Computed values

We ran mBEEF on Ta3Mo(100) (No. 11) (10.6 Å film) and found that its work function is 3.92 eV.
We ran r²SCAN on Pd3Ag2Sn(010) (No. 65) (6.1 Å film) and found that its work function is 4.35 eV.
We ran r²SCAN on ScPtAgZn(110) (No. 216) (11.3 Å film) and found that its work function is 4.11 eV.
We ran LDA on Y4AgZn(110) (No. 123) (7.5 Å film) and found that its work function is 3.30 eV.
We ran HSE on a (100)-oriented film of KAgF5 (about 13 Å thick (on the ordered crystal's own axes), with Cl for the outermost F) and found that its work function is 8.66 eV.
When the (110) surface of TaWN2 (Cmc21) (12.2 Å film) is calculated with BEEF-vdW, the work function is 4.22 eV.
When Pd3AuCu(001) (No. 15) (4.5 Å film) is calculated with MS-PBEl, the work function is 5.09 eV.
We ran r²SCAN on MoAlSb(100) (No. 107) (5.2 Å film) and found that its work function is 4.34 eV.
We ran HSE on HfZrTa2Si2(100) (No. 107) (9.5 Å film) and found that its work function is 4.02 eV.
When MnNi3(0001) (No. 194) (8.1 Å film) is calculated with r²SCAN, the work function is 4.53 eV.
We ran GGA-PBEsol on HfTaC2(110) (No. 129) (9.0 Å film) and found that its work function is 3.65 eV.
We ran GGA-PBEsol on Cu3Au-type TaIr3(311) (7.0 Å film) and found that its work function is 4.79 eV.